Simulation summary

KScBr4 (Cmmm, #65), (010) face, film thickness 21.2 Å; HSE06; computed smallest direct gap: 3.759 eV
ordered Mg0.4Cd0.4Hg0.2Se (C2, #5); r²SCAN+D3(BJ)-ATM; volume: 27.5 Å³ per atom
Cd2SSe (Pmc21), (010) surface, 7.3 Å film; PBEsol; ionization potential: 5.67 eV
LaAgPbSb (P4/nmm), Cd substituting for Ag, 1 in 8; PBE; density of states within about 0.4 eV of the Fermi level: 0.566 states/eV per atom
CoPd (R-3m), neutral Pd vacancy, 32-atom cell; PBEsol; density of states within about 0.4 eV of the Fermi level: 1.229 states/eV per atom; spin polarisation near the Fermi level: -69.56 %; net spin moment of the cell: 33.53 μB; largest spin moment on one atom: 1.893 μB
ordered Sn0.1875Si0.1875Ge0.625 (Imm2, #44); PBEsol; computed band gap: 0.00 eV
CsICl2 (R-3m, #166), (10-10) face, film thickness 5.4 Å; PBEsol; electron affinity: 3.78 eV
epsilon-InSe (P-6m2, #187), neutral selenium-site vacancy (site 1 of 2), 32-atom cell, Se-rich growth conditions; LDA (remark: doubtful: it includes the strain energy of another functional's geometry); defect formation energy: 2.56 eV
ordered Cd0.5Zn0.5O (Pmn21, #31), (010) face, film thickness 18.3 Å; PBE; work function: 5.50 eV
CdTe, (110) face, film thickness 6.8 Å; PET-OMat-S (machine-learned potential); surface energy: 0.21 J/m²
CoAg (P-6m2, #187); PBE (remark: doubtful: it includes the strain energy of another functional's geometry); energy of formation: 0.51 eV per atom
Ti5NbN6 (C2/m, #12), (100) face, film thickness 6.4 Å; PBEsol; mean distance to the nearest neighbour: 2.059 Å; distance between the film's outermost nuclei: 4.469 Å; shortest distance between two atoms: 1.990 Å